First-principles data

[ωB97M-V/SMD//B3LYP-D4] aqueous cleavage of the Ge-Si bond of Ge(OSiH3)3-SiH3 (a cluster model of SiGe under its native oxide) by F⁻, 3 additional explicit water molecules, 1 M etchant, associative mechanism (remark: this method missed its lab check; no saddle was found, so a constrained structure stands in for it): electronic energy of the first transition state (Ge-F bond formation) relative to the separated reactants = -35.6 kJ/mol
[RPBE on rescaled rev-vdW-DF2 geometries] W(110) with one W atom 4.4 Å below the surface replaced by I (remark: the same calculation in rev-vdW-DF2 missed its lab check on pure metals): substitution energy of I for W (I referenced to gas-phase HI minus ½ H2, W to solid W) = 5.37 eV
[harmonic transition-state theory on rev-vdW-DF2] HI* + O* → OH* + I* on Mo(110) (remark: this method missed its lab check on barriers): 200 °C forward rate constant per site at unit coverages, log10(k/s⁻¹) = 11.8, 300 °C forward rate constant per site at unit coverages, log10(k/s⁻¹) = 11.9, 400 °C forward rate constant per site at unit coverages, log10(k/s⁻¹) = 12.1, log10 of the reverse reaction rate per site in s⁻¹ at unit coverages and 300 °C = 1.7
[PBEsol on r²SCAN geometries] Pt (platinum) (Fm-3m), Sb substituting for Pt at an intrinsic stacking fault (ISF) on (111) (remark: not checked against measurements): segregation energy at the site closest to the fault plane (negative = bound) = -0.206 eV
[r²SCAN+rVV10] gadolinium- and scandium-doped Pca2_1 ZrO2 with the two dopants on 3.12% and 3.12% of the cation sites respectively and 1.56% of the O sites vacant for charge compensation, fully relaxed, single Zr30GdScO63 SQS: average effective coordination number of Gd = 6.8, mean interatomic distance from Gd to its bonded neighbors = 2.295 Å, average effective coordination number of Zr = 6.7, mean interatomic distance from Zr to its bonded neighbors = 2.144 Å, average effective coordination number of Sc = 5.8, mean interatomic distance from Sc to its bonded neighbors = 2.118 Å
[transition-state theory on optB88-vdW//r²SCAN+rVV10] methylated amorphous SiO2 with 2.8 × 10¹⁴ Si-CH3/cm² and 1.4 × 10¹⁴ OH/cm² (SiOCH model), reaction OH* + PhCOOH → C7H5O2* + H2O (PhCOOH = benzoic acid), 1.45 nm² periodic slab, gas held at 10 Pa (remark: r2SCAN+rVV10 missed its lab check on sticking probabilities; one patch of a glass that a learned potential made; the slab may have a lower form): log₁₀ of the net reaction rate per surface site (s⁻¹) at 150 °C, side reactions ignored = -2.8, log₁₀ of the net reaction rate per surface site (s⁻¹) at 250 °C, side reactions ignored = -2.5, log₁₀ of the net reaction rate per surface site (s⁻¹) at 350 °C, side reactions ignored = -2.4, log₁₀ of the net reaction rate per surface site (s⁻¹) at 450 °C, side reactions ignored = -2.2
[transition-state theory on rev-vdW-DF2//r²SCAN+rVV10] hydrogen-passivated Si0.5Ge0.5(100)-2×1 surface with a single H bonded to every dimer atom, etch step (*Ge)2(*GeH)Si(OH) + H2O(g) + H2O(g) → (*Ge)2Si(OH)2 + *GeH2 + H2O(g) (H2O breaking the Si-Ge dimer bond, with a second H2O as the proton's relay), Si site with initial bond lengths Si-O 1.66 Å and Si-Ge 2.39, 2.39, 2.46 Å, breaking the 2.46 Å bond, 1.22 nm² cell (remark: r2SCAN+rVV10 missed its lab check on barriers; one random arrangement of the alloy): base-10 logarithm of the first-order rate constant in s⁻¹ for reaction of the adsorbed reactant at 25 °C = -3.4, base-10 logarithm of the first-order rate constant in s⁻¹ for reaction of the adsorbed reactant at 250 °C = 2.8, base-10 logarithm of the first-order rate constant in s⁻¹ for reaction of the adsorbed reactant at 600 °C = 6.0
[B2GP-PLYP-D3(BJ)//ωB97X-D3(BJ)] gaseous IrF(NH2), name: amidofluoroiridium (remark: a ground state's spin is unsure; spin-contaminated): electronic spin-state splitting E_quartet − E_doublet = 0.14 eV
[HSE06 ΔSCF] amorphous HfO2 on amorphous InGaZnO4, O atom (bonded to 1 O at 1.48 Å and 3 Hf at 2.18 to 2.66 Å; 5.3 Å from the defect's centre; 4.0 Å into the amorphous HfO2 from the interface) at an O vacancy with added 2 F (charge +2; 0.9 Å into the amorphous HfO2 from the interface) in a stack (remark: atoms' shifts narrowly missed their lab check; one small model of the interface; includes a wider rearrangement of the stack; atoms move off their sites): defect-induced shift in the O 1s binding energy of the same atom = 3.02 eV
[DFT-PBEsol] Pca2₁ HfO2 with 3.12% Ca on cation sites, compensated by vacancies on 1.56% of O sites, film orientation (111), biaxial strain -2%, alloy model: one Hf31CaO63 SQS, domain state: single, tensor axes: 1 = long axis, 3 = P direction from the fluorite reference (remark: not checked against measurements): clamped-film piezoelectric coefficient d33,f along the film normal = -3.10 pm/V
[optB88-vdW//rev-vdW-DF2] splitting of the adsorbed acetylacetonate complex RuO(acac) into surface-bound Ru(acac) and O species on Ru(10-11), acac: acetylacetonate (remark: this method puts whole depositions too far uphill; close to its periodic image, so may depend on the cell's size): ΔE_rxn (species adsorbed separately) = -0.25 eV
[harmonic transition-state theory on r²SCAN+rVV10//rev-vdW-DF2] CH2CCCH2CHC(a) → CH2CCCHCHC(a) + H(a) on the Ir(211) facet (remark: the same calculation in rev-vdW-DF2 missed its lab check on barriers): log10 of the forward rate constant in s⁻¹ at 200 °C = 3.0, log10 of the forward rate constant in s⁻¹ at 300 °C = 4.9, log10 of the forward rate constant in s⁻¹ at 400 °C = 6.2, log10 of the reverse reaction rate per site in s⁻¹ at unit coverages and 300 °C = -0.1
[TASK] interstitial H near the interface of SiO2 on Si(001) under 1.5% biaxial compression, bonded to 2 Si (charge +1) or 1 Si (charge -1), 8.3 Å into Si from interface 1 (remark: one site in one model; a metastable level in HSE06; the same calculation in HSE06 missed its lab check): E(+1/0) − E_V, with E_V of Si = 0.56 eV, E(0/-1) − E_V, with E_V of Si = 0.43 eV
[r²SCAN+rVV10] 4-layer MoS2 with AbA BcB AbA BcB stacking, sites labeled bottom to top, uppercase for anions, carriers induced equally by top and bottom gates, Fermi-Dirac occupations at 300 K, frozen geometry (remark: not checked against measurements): fraction of carriers in layer 1 from the bottom at an electron density of 0.3×10¹³ cm⁻² = 0.35, fraction of carriers in layer 2 from the bottom at an electron density of 0.3×10¹³ cm⁻² = 0.13, fraction of carriers in layer 3 from the bottom at an electron density of 0.3×10¹³ cm⁻² = 0.39, fraction of carriers in layer 4 from the bottom at an electron density of 0.3×10¹³ cm⁻² = 0.12, fraction of carriers in layer 1 from the bottom at an electron density of 1×10¹³ cm⁻² = 0.38, fraction of carriers in layer 2 from the bottom at an electron density of 1×10¹³ cm⁻² = 0.11
[r²SCAN on r²SCAN+rVV10 geometries] freestanding anatase-phase (I41/amd) TiO2 nanosheet with (100) faces and 4 cation layers, clean surface (remark: not checked against measurements): E_surf (mean of both faces) = 0.7 J m⁻², vacuum-level difference ΔE_vac between the two sides (absolute value) = 0.00 eV
[transition-state theory with Eckart tunneling on r²SCAN-D4//ωB97X-D3(BJ)] gas-phase oxidative addition CoCp(CO) + CH4 → CoH(CH3)Cp(CO) (remark: the same calculation in ωB97M-V missed its lab check on rates; needs a change of spin, so may be far slower; may be far slower at low pressure): log10 of the high-pressure rate constant k_∞ (cm³ molecule⁻¹ s⁻¹) on the singlet potential energy surface at T = 100 °C = -19.3, log10 of the high-pressure rate constant k_∞ (cm³ molecule⁻¹ s⁻¹) on the singlet potential energy surface at T = 200 °C = -18.1, log10 of the high-pressure rate constant k_∞ (cm³ molecule⁻¹ s⁻¹) on the singlet potential energy surface at T = 300 °C = -17.3, log10 of the high-pressure rate constant k_∞ (cm³ molecule⁻¹ s⁻¹) on the singlet potential energy surface at T = 400 °C = -16.7
[HSE06 on r²SCAN geometries] amorphous In-Zn mixed oxide with a molar In-to-Zn ratio of 1:3, O atom (bonded to 1 In and 4 Zn; 3.32 Å from the defect) at an O vacancy holding one H (charge +1; as H on metal; the missing O was bonded to 1 In and 3 Zn; nearest metals Zn at 1.9 Å, Zn at 2.0 Å, In at 2.3 Å, Zn at 2.4 Å and Zn at 3.1 Å) (remark: such values missed their lab check; a learned potential made the glass): oxygen-17 quadrupolar coupling C_Q = 2.33 MHz
[PBEsol on HSE06 geometries] MgO (magnesium oxide), H–H defect pair (H_i–H_i), charge +1, spin 1/2, about D2h symmetry, nucleus: H with 1 O at 1.11 Å, 1 H at 1.27 Å and 2 Mg at 1.91 Å, part of the defect, 1.11 Å from the atom with the most spin, mean of 2 alike (remark: this charge is never the stable one): ¹H isotropic hyperfine coupling constant = 146 MHz, ¹H dipolar hyperfine coupling T (A∥ = a_iso + 2T) = 38.3 MHz, atomic spin population (Voronoi partitioning) = 0.198 electrons
[HSE06+rVV10 on r²SCAN+rVV10 geometries] one Ti atom on free-standing monolayer 1H-WS2 with a vacancy of one W and all its six S neighbours (remark: not checked against measurements; the empty opening is metastable; leaving the opening costs more): energy barrier for passing through the monolayer from the landing site = 0.01 eV
[harmonic transition-state theory on RPBE//rev-vdW-DF2] *WOCl4 + *SiI3 → *WOCl3 + *SiClI3 on Si-terminated tetragonal-phase WSi2(112) (remark: close to its periodic image, so may depend on the cell's size; the barrier may be far too high, as the path may not begin at the reactant's lowest pose; only an estimate, as no saddle converged; further bonds break past the saddle): 200 °C forward rate constant per site at unit coverages, log10(k/s⁻¹) = 1.9, 300 °C forward rate constant per site at unit coverages, log10(k/s⁻¹) = 3.8, 400 °C forward rate constant per site at unit coverages, log10(k/s⁻¹) = 5.2
[r²SCAN+rVV10] Mg in place of Ti paired with a vacancy of O at the head-to-tail 90° domain wall on (101) in tetragonal PbTiO3, charge 0, defect at (0.5, 0.5, 0.5) and (0.5, 0.5, 0) of the non-polar parent's cell, one defect per 89 Å² of wall: d_min(Mg) at the lowest-energy domain-wall site = 1.94 Å, Bader charge on Mg at the lowest-energy domain-wall site = 1.75 e, shortest bond length of Mg in the energetically favoured domain = 1.94 Å, Mg Bader charge in the more stable domain = 1.75 e
[PBE0-D3(BJ)] gas-phase reaction Ga(tBu)Cl2 → GaCl2 + tBu (remark: not checked against measurements): bond-breaking enthalpy at 298 K = 255.4 kJ/mol, reaction entropy at a temperature of 298 K and a pressure of 1 bar = 186 J/(mol K)
[CCSD(T)//ωB97X-D3(BJ)] process LuOCl(g) + e⁻ → LuO(g) + Cl⁺(g) + 2e⁻ (remark: not checked against measurements): thermodynamic energy threshold E_thr at 0 K = 17.30 eV
[CCSD(T)//ωB97X-D3(BJ)] gaseous V(SiH3)3, name: tris(silyl)vanadium (remark: not checked against measurements): vertical ionization potential = 7.23 eV, adiabatic ionization energy (AIE) including structural rearrangement of the cation = 5.89 eV, EA (vertical) = 1.18 eV, EA_ad = 2.53 eV, negative-ion vertical detachment energy = 3.30 eV
[DFT (r2SCAN)] low-density amorphous InGaZnO4 (5.53 g/cm³), Zn atom (bonded to 4 O; 2.89 Å from the defect) at interstitial H (charge -1; as a hydroxyl; nearest metals Ga at 2.2 Å, Zn at 2.4 Å, In at 2.7 Å, Ga at 2.8 Å and Zn at 2.9 Å) (remark: not checked against measurements; a learned potential made the glass; metals trap two of the electrons, and in HSE06 such forms are almost never as stable as charge +1; includes a lasting rearrangement of the glass; without the cell's charged background, about 0.2 eV higher per unit of positive charge; with the core hole its sign may differ): initial-state chemical shift of the Zn 1s binding energy from its mean in the defect-free film = 0.12 eV, Zn 1s binding energy shift in the initial-state approximation, relative to the same atom without the defect = 0.08 eV
[LAK on r²SCAN geometries] amorphous indium gallium zinc oxide with an atomic ratio of In:Ga:Zn = 3:1:1, O atom (bonded to 3 In and 1 Ga at 1.93 to 2.35 Å) (the lower in coupling of 2 such), defect-free quenched configuration #2 (remark: such values missed their lab check; a learned potential made the glass): oxygen-17 quadrupolar coupling C_Q = -3.08 MHz
[RPBE + transition-state theory with a kT/h prefactor] an O vacancy near the interface of amorphous SiO2 on amorphous InGaZnO4 (model 2), 5.4 Å into the amorphous SiO2 from interface 1, total charge 0, reaction: Si-Si + H2S → Si-SH + H-Si (remark: one path at one site in one model; an end point may not be fully relaxed; more than one step, with one saddle converged; not checked against measurements): zero-point-corrected log10 of the reverse reaction rate in s⁻¹ at 125 °C = -8.3, zero-point-corrected log10 of the reverse reaction rate in s⁻¹ at 400 °C = 0.6
[transition-state theory on rev-vdW-DF2//r²SCAN+rVV10] clean TiN(100) surface, reaction Ru(EtCp)(dmpd) → Ru(EtCp)* + dmpd* (Ru(EtCp)(dmpd) = (2,4-dimethylpentadienyl)(ethylcyclopentadienyl)ruthenium) at a full inhibitor layer of bis(dimethylamino)dimethylsilane (bound by SiMe2(NMe2)2 → SiC4H12N* + C2H6N*; 1.1 per nm²), less one molecule per cell,, 1.78 nm² periodic slab, gas held at 10 Pa (remark: not checked against measurements; from a constrained structure, not a true saddle; its electronic state is in doubt; with estimated vibrations): Arrhenius parameter E_a for the rate constant from the adsorbed state at 250 °C = 2.45 eV, log10 of the rate constant from the adsorbed state in s⁻¹ at 250 °C = -10.1
[DFT (r2SCAN)] amorphous indium gallium zinc oxide with an atomic ratio of In:Ga:Zn = 1:3:6, O atom (bonded to 1 Ga and 3 Zn; 2.85 Å from the defect) at interstitial H (charge -1; as a hydroxyl; nearest metals Zn at 2.5 Å, Ga at 2.5 Å, In at 2.6 Å, Zn at 2.6 Å and Zn at 2.9 Å) (remark: such values missed their lab check; a learned potential made the glass; metals trap two of the electrons, and in HSE06 such forms are almost never as stable as charge +1; includes a lasting rearrangement of the glass): oxygen-17 quadrupolar coupling C_Q = -2.84 MHz, η (EFG) = 0.10
[DFT (r2SCAN)] amorphous Ga-Zn mixed oxide with a molar Ga-to-Zn ratio of 5:1, O atom (bonded to 2 Ga and 1 Zn; 3.06 Å from the defect) at an O vacancy holding one H (charge -1; as H on metal; the missing O was bonded to 3 Ga; nearest metals Ga at 1.5 Å, Ga at 1.7 Å, Ga at 1.9 Å, Ga at 3.3 Å and Ga at 3.5 Å) (remark: not checked against measurements; a learned potential made the glass; metals trap two of the electrons, and in HSE06 such forms are almost never as stable as charge +1; without the cell's charged background, about 0.2 eV higher per unit of positive charge; with the core hole its sign may differ): initial-state chemical shift of the O 1s binding energy from its mean in the defect-free film = -0.04 eV, O 1s binding energy shift in the initial-state approximation, relative to the same atom without the defect = -0.40 eV
[DFT-PBEsol] Σ21 (541)[-111] symmetric tilt grain boundary in CsCl-type RhAl (remark: not checked against measurements): grain-boundary energy, γ_GB = 1.420 J m⁻²
[DFT (r2SCAN)] H interstitial in an amorphous In-Ga mixed oxide (In:Ga = 3:1 by moles of metal), q = -1, hydroxyl site: O coordinated by Ga (1.88 Å), In (2.16 Å), In (2.63 Å), next O 1.64 Å away from H (remark: a learned potential made the glass; this method's wavenumbers just missed their lab check): harmonic vibrational frequency of the O-H stretch = 3144 1/cm, O–H bond distance = 0.991 Å, Bader charge of H = 0.62 e